DFT (r2SCAN) run on monoclinic zirconia [P2_1/c, no. 14], V(O)–La(Zr), q = +1, 3-fold coordinated O site, host O–Zr bond lengths 2.05–2.16 Å (remark: such values missed their lab check, which had only other elements) finished: initial-state Zr 3d binding-energy shift from the perfect crystal (one atom 2.8 Å from the defect's centre) = 0.06 eV, initial-state Zr 3d binding-energy shift from the perfect crystal (one atom 3.1 Å from the defect's centre) = 0.34 eV, initial-state Zr 3d binding-energy shift from the perfect crystal (one atom 4.0 Å from the defect's centre) = -0.02 eV, initial-state Zr 3d binding-energy shift from the perfect crystal (one atom 5.1 Å from the defect's centre) = 0.39 eV